Simulation summary

Within r2SCAN+rVV10, CsBiTe2 (space group P-3m1) (elements: metals) is found to have a lowest antisite pair formation energy of 1.80 eV.
Ni3Ti5GeO15 (space group #4) was studied in r2SCAN+U, where its net magnetic moment μ equals 0.00 μ_B/atom.
Within r2SCAN+rVV10, Zn3Al2As4 (space group #111) is found to have a ΔHf of -0.28 eV per atom.
Cs2Ge2O3 (space group #199) was studied in HSE06, where its calculated E_gap equals 2.43 eV.
Sm2Te3O12 (space group #164) was studied in r²SCAN (remark: 4f moments left out), where its net magnetic moment μ equals 0.00 μ_B/atom.
CsGaGe4Se10 (space group #82) was studied in r2SCAN+rVV10, where its calculated E_gap equals 2.18 eV.
NaCaO(OH) (space group P21) was studied in r2SCAN+rVV10, where its calculated E_gap equals 3.73 eV.
MgPtTe (space group F-43m) was studied in r²SCAN, where its ρ equals 8.98 g/cm^3, its cohesion energy equals 3.95 eV per atom and its DOS at the Fermi level equals 0.135 per eV per atom.
The (0001) face of CuAl2O4H (space group #166) was studied in r2SCAN+U, where its surface energy σ equals 0.65 J/m^2.
Be2TeSe (space group #33) was studied in HSE06, where its volume equals 19.6 Å³ per atom.
Within r²SCAN, AgNbO4 (space group #2) is found to have a ΔHf of -1.63 eV per atom.
The (10-1) surface of MnGa15As15Se (space group Cm) was studied in r²SCAN, where its surface energy σ equals 0.54 J/m^2.
Na2SbOF5 (space group #29) was studied in r2SCAN+rVV10, where its volume equals 13.6 Å³ per atom.
Sr2Pa2O7 (space group #4) was studied in r²SCAN, where its modulus of rigidity (G) equals 46 GPa and its Young's modulus E equals 115 GPa.
The neutral O vacancy in RbRu2O6 (space group #227) (O-rich limit) was studied in r²SCAN, where its formation energy equals 0.24 eV.
Within r²SCAN, Hf2MnAl3 (space group R-3m) is found to have a transport spin polarization (negative if minority spins dominate) of 0.00 %, a lowest Drude plasma frequency in any crystal direction of 1.89 eV, a largest principal value of the plasma frequency tensor of 2.80 eV, a product of bulk resistivity and electron mean free path of 23.6 10⁻¹⁶ Ω m², a best-axis ρλ product of 16.2 10⁻¹⁶ Ω m² and a highest ρλ among the transport axes of 30.6 10⁻¹⁶ Ω m².
Within r²SCAN, SrCa2(OH)F5 (space group #166) is found to have a net magnetic moment μ of 0.00 μ_B/atom.
Within r²SCAN, InSi54As18 (space group P-3m1) is found to have a modulus of rigidity (G) of 21 GPa and a Young's modulus E of 51 GPa.
Within r2SCAN+U, Ca7Cu8NiO16 (space group #38) is found to have a bulk modulus of 126 GPa.
Within r2SCAN+rVV10, Au4SnS2F4 (space group #128) is found to have a volume of 23.4 Å³ per atom.
The (21-1) face of FeGeSi30 (space group #1) (spin-unpolarized) was studied in r²SCAN (remark: may be polar), where its surface energy σ equals 1.52 J/m^2.
MnFe3Co2Si2 (space group #160) was studied in r²SCAN, where its ρ equals 7.66 g/cm^3, its energy above the lowest-energy combination of other phases equals 52 meV/atom, its cohesion energy equals 4.81 eV per atom and its DOS at the Fermi level equals 0.50 per eV per atom.
NaGdCd10O8S4 (space group P1) was studied in r²SCAN, where its volume equals 17.0 Å³ per atom.
Within r²SCAN, the (110) surface of antiperovskite La3AlN (space group Pm-3m) is found to have a work function of 2.15 eV.
Rb3AuIn8 (space group #119) was studied in r2SCAN+rVV10, where its bulk modulus equals 33 GPa.
Within optB86b-vdW, TaTe2 (space group #36) is found to have a net magnetic moment μ of 0.00 μ_B/atom.
Zr2Ta3C3N (space group P3m1) was studied in r²SCAN, where its modulus of rigidity (G) equals 175 GPa and its Young's modulus E equals 432 GPa.
Within r2SCAN+rVV10, CsNaTa26Bi4 (space group #99) is found to have a ρ of 14.43 g/cm^3, an energy above the lowest-energy combination of other phases of 57 meV/atom, a cohesion energy of 7.16 eV per atom and a DOS at the Fermi level of 0.98 per eV per atom.
Sc3Mn4Fe14In4Sn14 (space group Amm2) was studied in r²SCAN, where its net magnetic moment μ equals 0.00 μ_B/atom.
Within r2SCAN+rVV10, TiSeS (space group #186) is found to have a ΔHf of -1.27 eV per atom.
Ba2Sr2HfZr3O12 (space group Pc) was studied in r²SCAN, where its ρ equals 6.33 g/cm^3, its energy above the lowest-energy combination of other phases equals 12 meV/atom and its cohesion energy equals 6.86 eV per atom.
HfPd (space group #63) was studied in r²SCAN, where its volume equals 18.5 Å³ per atom.